Crystal	Space group	Case	Theory	Total (electronic + ionic) dielectric constant
NaScBi2O6	R3	(0001) in-plane biaxial strain of -3%	r2SCAN	20.4